Simulation summary

## intermetallic FeCo₂Ga₃ (P4/mmm, no. 123)
DFT-r2SCAN results
remark: doubtful: it relaxed to a cell whose proportions differ from the given one's by over 8%
density of states within about 0.2 eV of the Fermi level: 0.456 states/eV per atom
spin polarisation near the Fermi level: -46.98 %
shear modulus (Hill average): 65.73 GPa
Young's modulus (Hill average): 168.1 GPa
elastic constant C11: 173.1 GPa
elastic constant C12: 97.35 GPa

## intermetallic Rh₆AgCu (C2/m, no. 12)
WC results
calculated band gap: 0.0 eV

## Ba2SrCu3As3 (R32), R32 order with 42% unlike pairs
optB88-vdW results
calculated band gap: 0.0 eV

## platinum tin molybdenum sulfide PtSnMoS₆ (P3m1, no. 156), on the lattice of PtSnMoSe6
r²SCAN+rVV10 results
density of states within about 0.2 eV of the Fermi level: 0.309 states/eV per atom